aluminum nitride (AlN), Cr-for-Al substitution, at the chemical-potential limit giving the lowest formation energy, Δμ(Cr) = -0.72 eV, Δμ(Al) = -2.23 eV (elemental references) by r2SCAN with HSE06 band edges (remark: an unsure finite-size correction; not checked against measurements) => formation energy with Fermi level at valence band top (charge +3) -1.91 eV
gaseous ZrCl2I, name: dichloroiodozirconium by B2GP-PLYP-D3(BJ)//ωB97X-D3(BJ) => vertical ionization energy 7.77 eV
reaction Ti(N(CH3)2)3(Cp)* + H* → Ti(N(CH3)2)3* + CpH* on Si-terminated C54-TiSi2(111) by harmonic transition-state theory on optB88-vdW//rev-vdW-DF2 (remark: the same calculation in rev-vdW-DF2 missed its lab check on barriers; the saddle is only one stage's, and another may be higher; DFT didn't follow the whole path) => log10 of the forward rate constant in s⁻¹ (200 °C, per site at unit coverages) -5.1, log10 of the forward rate constant in s⁻¹ (300 °C, per site at unit coverages) -1.7, log10 of the forward rate constant in s⁻¹ (400 °C, per site at unit coverages) 0.8, log10 of the backward rate constant in s⁻¹ (300 °C, per site at unit coverages) -0.5
the gas-phase dissociation AsH2(NH2) → AsH(NH2) + H by B2GP-PLYP-D3(BJ)//ωB97X-D3(BJ) (remark: not checked against measurements) => bond dissociation energy at 0 K 2.80 eV
cubic boron arsenide, Sb-for-B substitution, N_defect = 1E+20 cm-3, zero defect charge by r2SCAN + T-matrix and Boltzmann transport (remark: this method missed its lab check; rough, as its electronic state depends on the k-points; rough, as an atom is too loosely held to be harmonic) => reduction of the lattice thermal conductivity at 300 K 94 %, added thermal resistivity at 300 K 11 m K/kW
oxygen vacancy in 2:1:1 amorphous In-Ga-Zn oxide (In:Ga:Zn cation ratio), sample size 32 (sites that can act as electron traps), Fermi level at E_C by DD-PBE0 (remark: a learned potential made the glass; not checked against measurements) => share of sites whose stable charge is 0 59 %, share of sites whose stable charge is +2 41 %
polar Pca2_1 Hf₀.₅Zr₀.₅O₂(111) slab between the (0001) faces of two ruthenium electrodes shorted together, 6 cation planes thick, ordered alloy, hcp Ru strained to fit the film, abrupt single-domain model, polarization counted from cubic fluorite, with 1/2 O added and 1/2 H added for each outermost cation at its top interface, at the top electrode by RPBE on r2SCAN+rVV10 geometries (remark: the same calculation in r2SCAN+rVV10 missed its lab check; includes any change in the interface's bonding) => change in the electron barrier on polarization switching (pointing away from the electrode minus toward it) -0.28 eV
Al(CH3)2I adsorbed on Al-terminated Al3Ti(110) by detailed balance with unit sticking on r2SCAN+rVV10//rev-vdW-DF2 (remark: the same calculation in rev-vdW-DF2 missed its lab check on binding energies; an adsorbate has partly split; some starts fell apart, so it may be short-lived) => log10 of the desorption rate constant in s⁻¹ (200 °C) 3.8, log10 of the desorption rate constant in s⁻¹ (300 °C) 6.2, log10 of the desorption rate constant in s⁻¹ (400 °C) 7.8
pristine MgO(100), F atom (bonded to Si, and to Mg of the surface; one of 4 alike) of intact adsorbed SiF4, areal coverage of 0.71 per square nanometer by HSE06 ΔSCF on r2SCAN+rVV10 geometries (remark: its lab check passed, but had no case like this) => core-level F 1s binding energy (from the vacuum level of the adsorbate-free surface, calibrated to one measured line) 691.10 eV
gaseous SiFClI, name: chlorofluoroiodosilyl radical by binary-encounter-Bethe (BEB) theory on Hartree-Fock orbitals with an ωB97M-V threshold (remark: not checked against measurements) => total electron-impact ionization cross section at 70 eV 11.3 Å², total electron-impact ionization cross section at 100 eV 10.8 Å², total electron-impact ionization cross section at 200 eV 8.29 Å², total electron-impact ionization cross section at 500 eV 4.78 Å², total electron-impact ionization cross section at 1000 eV 2.88 Å²
S substituting for Al at the coincidence interface of Al-terminated θ-CuAl2(001) with two sheets of graphene, one solute atom per 1.08 nm², matched at 3:20 surface cells, rotated by 15°, graphene strained by 3.5% and -0.4% by rev-vdW-DF2 (remark: the same calculation in r2SCAN missed its lab check; an idealized interface, with no sites tried inside the graphene) => Rice-Wang change in the work of separation per solute atom (negative if embrittling) (solute on the CuAl2 fracture surface) -0.47 eV
clean (001)-oriented slab of monoclinic WO₃, etch step HF(g) → F (on 1 W) + H (on 1 O) (HF splitting its H-F bond, starting over W and O), 1.08 nm² slab cell by r2SCAN+rVV10 => F-H distance at the transition state (a bond that the reaction breaks) 1.19 Å, lower bound on the transition state's imaginary frequency 699 cm-1
nickel monoaluminide (NiAl) (space group Pm-3m, No. 221), freestanding 1.82-nm-thick (110)-oriented thin film, 9 atomic planes, ordered array of 8.6 N adatoms per nm² on the upper surface by r²SCAN (remark: the adsorbed layer is unstable against desorbing as molecules) => height of N above the film's highest atom 0.61 Å, shortest distance from adsorbed N to Al 1.78 Å, shortest distance from adsorbed N to Ni 1.79 Å
amorphous Ta₂O₅ with 4.7 OH/nm², HfCl4 adsorbed on a full inhibitor layer of ethanol (bound by EtOH + OH* → C2H5O* + H2O; 4.7 per nm²), in-plane cell area 1.27 nm² by ωB97M-V//r2SCAN+rVV10 (remark: not checked against measurements; one patch of a glass that a learned potential made; the slab has a lower form) => molecular adsorption energy (negative if bound) -0.49 eV
[Bi(SO₄)(H₂O)₆]⁺ dissolved in water, capped trigonal prismatic, singlet, ligand bound by 1 sulfuryl O; ligand, in any protonation state: sulfate by B3LYP-D4/C-PCM with 12 explicit outer waters => mean bond length from Bi to the ligand's sulfuryl O 2.341 Å, mean bond length from Bi to water 2.508 Å, number of hydrogen bonds donated to the outer waters 10, number of hydrogen bonds accepted from the outer waters 7
the gas-phase reaction Sc(Me-amd)3 + H2O → Sc(OH)(Me-amd)2 + HMe-amd, Me-amd: N,N'-dimethylacetamidinato by ωB97M(2)//PBE0-D3(BJ) (remark: not checked against measurements) => reaction enthalpy at 298 K 18.6 kJ/mol
adsorbed F atom on γ-TiAl(110) with Al termination by optB88-vdW//rev-vdW-DF2 (remark: the same calculation in rev-vdW-DF2 missed its lab check) => adsorption energy (negative if bound) -5.37 eV, formation energy (against HF(g) and H2(g)) -1.57 eV
gaseous MoI⁺, quintet, cation of: molybdenum monoiodide by ωB97X-D3(BJ) => zero-point energy 0.017 eV, harmonic wavenumber 274 cm-1
thermal ALD of RuAl on Al-terminated RuAl(100) from Ru(chd)(CO)3, then Al(N(CH3)2)3, then H2, doses: 10 Pa for 2 s then 100 Pa for 10 s then 100 Pa for 10 s, with 5 s purges, chd: 1,3-cyclohexadiene by a mean-field microkinetic model on r2SCAN+rVV10//rev-vdW-DF2 (worse than guessing on published processes) (remark: this model missed its lab check; growth from the precursor alone may be false; the model has no sink for the precursor's carbon, so any that stays limits growth; the cycles deposit an excess of the co-reactant's metal, with solid Al2O3 favoured; the co-reactant alone keeps depositing its own metal) => net Al growth per cycle (400 °C) 3.9 atoms/nm², net Ru growth per cycle (400 °C) 0.0064 atoms/nm²
bare (111) face of copper, tetrakis(tert-butoxo)hafnium adsorbed on a full inhibitor layer of aniline (bound by aniline → C6H6N* + ½ H2; 5.4 per nm²), less one molecule per cell,, in-plane cell area 1.48 nm² by r2SCAN+rVV10 (remark: not checked against measurements) => molecular adsorption energy (negative if bound) -0.84 eV
a-InGaZnO₄ at a low density of 4.75 g/cm³, O atom (bonded to 2 In and 2 Ga; 3.58 Å from the defect) at an O vacancy (charge 0; the missing O was bonded to 3 In; nearest metals In at 1.9 Å, In at 2.1 Å, In at 2.4 Å, Ga at 3.3 Å and Ga at 3.6 Å) by HSE06 on r2SCAN geometries (remark: such values missed their lab check; a learned potential made the glass) => quadrupole coupling C_Q of ¹⁷O 3.07 MHz
diamond (carbon), substitutional Cu impurity, charge +1, spin 1, about C3v symmetry, nucleus: Cu with 7 C at 1.79 to 2.48 Å, part of the defect and with the most spin by DD-PBE0 on HSE06 geometries (remark: transition-metal guests' couplings missed their lab check; the orbital term is left out, and may be large) => axial ⁶³Cu hyperfine coupling b (A∥ = a + 2b) -86.8 MHz
Si (space group Fd-3m), intrinsic stacking fault on (111), with 10×10²⁰ free electrons per cm³ by PBEsol on r2SCAN geometries (remark: not checked against measurements) => fault energy 44.6 mJ/m²
gas-phase reaction Cr(dmamp)3 → Cr(dmamp)2 + dmamp, dmamp: 1-dimethylamino-2-methyl-2-propoxo by PBE0-D3(BJ) => Cr-O distance to the leaving ligand in the reactant 1.925 Å, Cr-N distance to the leaving ligand in the reactant 2.277 Å, total Wiberg-Mayer bond order to the leaving ligand 0.76, Bader charge on the leaving ligand in the reactant -0.64 e, electronic dissociation energy to unrelaxed fragments 496 kJ/mol